Computed values

[MACE-MPA-0 (machine-learned potential)] ZrVSiGe (space group Pmm2), +2.4% biaxial strain in the (001) plane, other dimensions held (remark: doubtful: it relaxed to a cell whose proportions differ from the given one's by over 8%): strain energy = 16.81 meV per atom, avg. in-plane stress (+ = tension) = 6.373 GPa
[DFT (PBEsol)] HfZrO4 (hafnium zirconate) (space group Pc), +0.8% uniaxial strain parallel to [010]: cell parameter a = 5.019 Å, lattice parameter b = 5.279 Å, lattice constant c = 5.045 Å, crystallographic density D_x = 8.291 g/cc, nearest-neighbor distance averaged over all atoms = 2.064 Å, shortest Hf–neighbor distance in the first coordination shell = 2.040 Å
[MACE-MPA-0 (machine-learned potential)] Cu2ZnSiO4 (space group P-3m1) (remark: without LO-TO splitting): highest optical phonon frequency at Γ = 665 cm⁻¹
[DFT-LDA] Zn4TeO7 (space group F-43m): formation energy from the elements = -1.5 eV/atom
[DFT (PBEsol)] Co5Ge2Si3 (space group P4/mmm), at a pressure of 4 GPa: magnetization M = 0.3 Bohr magnetons per atom
[DFT (PBE)] CuTlSn2As4 (space group I-4), at a pressure of 3 GPa: calculated electronic band gap = 0.0 eV
[r2SCAN meta-GGA] Al (aluminium) (space group Fm-3m): DOS near E_F (about ±0.2 eV) = 0.356 states/eV per atom, mean Fermi speed = 15.29 10⁵ m/s, shear modulus (VRH average) = 44.55 GPa, modulus of elasticity (Hill average) = 115.3 GPa, elastic stiffness c11 = 145.0 GPa, elastic stiffness c12 = 67.06 GPa [measured: shear modulus = 25 GPa (fcc, 298 K), Young's modulus = 72 GPa (fcc, 298 K), C11 = 108.2 GPa (single crystal, 293 K, isothermal), C12 = 60.7 GPa (fcc, single crystal)]
[DFT (PBEsol)] FeCO3 (space group R-3c), at 5 GPa: magnetization M = 0.8 Bohr magnetons per atom
[PET-OMat-S (machine-learned potential)] SnAs2Se4 (space group I-4m2): volume = 25 A^3/atom
[r2SCAN+rVV10] MgZnSn2O6 (space group R3): θ_D from the mean sound velocity = 502.6 K
[PBE+D3(BJ)] AuBiH4 (space group Cmmm): crystallographic density D_x = 8.990 g/cc, nearest-neighbor distance averaged over all atoms = 1.862 Å, cell parameter a = 6.541 Å, lattice parameter b = 7.315 Å, lattice constant c = 3.165 Å, d_avg (H site to first-shell neighbours) = 2.049 Å
[HSE06 hybrid DFT] CoMoS2Se2, isolated sheet, uniaxial strain of -1.5% in the sheet plane, transverse to the shortest primitive vector: calculated electronic band gap = 0.0 eV
[DFT (PBEsol)] Cd2MnZnTe4 (space group Cm), +3% uniaxial strain parallel to [100]: longest Mn–neighbour distance in the first coordination sphere = 2.726 Å, average lateral strain = -0.892 %
[r2SCAN+D3(BJ)] PbHgTe2 (space group R3m), under biaxial strain of +2.4% in the (0001) plane: average electron effective mass = 0.23 m₀
[HSE06@PBE] TeF4 (space group P212121), +3% shear strain between [001] and [010]: calculated electronic band gap = 5.2 eV
[DFT (PBEsol)] C15 Laves phase BaPd2 (remark: without LO-TO splitting): highest optical phonon frequency at Γ = 201 cm⁻¹
[PET-OMat-S (machine-learned potential)] K2LiFeH6 (space group P4/mmm): volume = 12 A^3/atom
[PBEsol+D3(BJ)] CsPbCl2Br perovskite (space group P4/mmm), under biaxial strain of -2.4% in the (100) plane: volume = 34 A^3/atom
[DFT (PBE)] Nb2AsP (space group Imm2), -0.5% uniaxial strain parallel to [100]: longest As–neighbour distance in the first coordination sphere = 2.633 Å, average lateral strain = 0.158 %
[DFT-LDA] Pb2ZrTiO6 (lead zirconate titanate 50/50) (space group P4/mmm): calculated smallest direct gap = 1.636 eV
[DFT (PBE)] VMn2BAs (space group Cmcm): formation energy from the elements = -0.2 eV/atom
[r2SCAN meta-GGA] In2ScAlN4 (space group I-4): crystallographic density D_x = 5.352 g/cc, nearest-neighbor distance averaged over all atoms = 1.995 Å, cell parameter a = 4.802 Å, lattice constant c = 9.621 Å, mean distance between the scandium site and the 4 closest atoms = 2.097 Å
[DFT-LDA] PbCdSeTe (space group P3m1): calculated electronic band gap = 0.4 eV
[PBE+U] K2CoSiO4 (space group Pc): calculated gap between occupied and unoccupied bands at the sampled k-points (may overestimate the band gap, reported as 0 below 0.1 eV) = 2.78 eV
[GW (G0W0 from PBE)] Al5Sb4As (space group I-4): calculated smallest direct gap = 2.200 eV
[DFT (PBEsol)] Co2Ni2GeSi3 (space group Pm), at the lattice parameters of Co2Pt2GeSi3: calculated electronic band gap = 0.0 eV
[DFT (PBEsol)] Ni6GeSi (space group P4/mmm), under biaxial strain of -1.2% in the (001) plane: cell parameter a = 3.452 Å, lattice constant c = 7.077 Å, crystallographic density D_x = 8.918 g/cc, nearest-neighbor distance averaged over all atoms = 2.440 Å, shortest Ge–neighbor distance in the first coordination shell = 2.441 Å, longest Ge–neighbour distance in the first coordination sphere = 2.503 Å
[r2SCAN meta-GGA] LiCuCrF6 (space group P42nm): largest local spin magnetic moment μ_spin = 2.850 μB
[DFT (PBEsol)] AuAg3In (space group R3m), under biaxial strain of -3% in the (0001) plane: cell parameter a = 2.881 Å, lattice constant c = 36.12 Å, crystallographic density D_x = 12.19 g/cc, nearest-neighbor distance averaged over all atoms = 2.869 Å, shortest In–neighbor distance in the first coordination shell = 2.881 Å, longest In–neighbour distance in the first coordination sphere = 3.016 Å
[DFT (PBE)] MgS (space group F-43m): calculated electronic band gap = 3.4 eV
[r2SCAN+D3(BJ)] Al2NAs (space group P3m1), at the lattice parameters of Al2NP: nearest-neighbor distance averaged over all atoms = 2.074 Å, d_avg (As site to first-shell neighbours) = 2.327 Å
[HSE06@PBE] Na2TaNbO6 (space group R-3), -3% uniaxial strain parallel to [0001]: calculated electronic band gap = 4.1 eV